First-principles data

Crystal & Symmetry & System & Theory & Result \\
\hline
Al4Li9 & No. 2 & Si-for-Al substitution (Si_Al) (site 2 of 2), 1 in 8 & PBE & a-axis lattice constant 4.412 Å; b-axis lattice constant 5.329 Å; lattice parameter c 9.546 Å; average nearest-neighbor distance at the 14-coordinate dopant site 2.903 Å; per-atom volume change ΔV/V_0 -2.204 % \\
zinc-blende GeSn & - & neutral Sn vacancy defect (v_Sn), 32-atom cell & r2SCAN & density of states within about 0.4 eV of the Fermi energy 0.261 states/eV per atom \\